Computed values

r²SCAN run on In4IrSr (Pmma) finished: real part of the relative permittivity at 633 nm = 1.9, imaginary permittivity ε″ at 633 nm = 34
r²SCAN run on BiSn4In2 (Cmmm) finished: real part of the relative permittivity at 633 nm = -38, imaginary permittivity ε″ at 633 nm = 22
r2SCAN+rVV10 run on PdSeS (P3m1) finished: real part of the relative permittivity at 633 nm = -4.0, imaginary permittivity ε″ at 633 nm = 30
r²SCAN run on Al4PtIr3La2 (P-4m2) finished: real part of the relative permittivity at 633 nm = 1.4, imaginary permittivity ε″ at 633 nm = 17
r²SCAN run on NiZrSiP (P4/nmm) finished: real part of the relative permittivity at 633 nm = -0.10, imaginary permittivity ε″ at 633 nm = 19
r²SCAN run on Rh2Sc7Te2 (Imm2) finished: real part of the relative permittivity at 633 nm = 1.1, imaginary permittivity ε″ at 633 nm = 12
r²SCAN run on PaCe2O6 (Immm) finished: real part of the relative permittivity at 633 nm = 5.4, imaginary permittivity ε″ at 633 nm = 0.16
r²SCAN run on SnV6Sb (Pm-3) finished: real part of the relative permittivity at 633 nm = -3.1, imaginary permittivity ε″ at 633 nm = 31
r²SCAN run on Ca2Au7 (Cmcm) finished: real part of the relative permittivity at 633 nm = -12, imaginary permittivity ε″ at 633 nm = 14
r²SCAN run on PtFe2 (Immm) finished: real part of the relative permittivity at 633 nm = -4.3, imaginary permittivity ε″ at 633 nm = 24
r²SCAN run on AlPd3Sc2 (P-3m1) finished: real part of the relative permittivity at 633 nm = -5.9, imaginary permittivity ε″ at 633 nm = 5.5
r²SCAN run on Ba2Au4Ge3Bi (P-4m2) finished: real part of the relative permittivity at 633 nm = -1.3, imaginary permittivity ε″ at 633 nm = 11
r²SCAN run on La2MgAu4Ga3 (P-4m2) finished: real part of the relative permittivity at 633 nm = -4.7, imaginary permittivity ε″ at 633 nm = 17
r²SCAN run on Ti5Pd5Pt2 (C2/m) finished: real part of the relative permittivity at 633 nm = 5.0, imaginary permittivity ε″ at 633 nm = 24
r²SCAN run on quaternary Heusler CrFeCoGa (F-43m) finished: real part of the relative permittivity at 633 nm = 1.1, imaginary permittivity ε″ at 633 nm = 35
r²SCAN run on GaIr2Li4Si (P-4m2) finished: real part of the relative permittivity at 633 nm = -9.5, imaginary permittivity ε″ at 633 nm = 15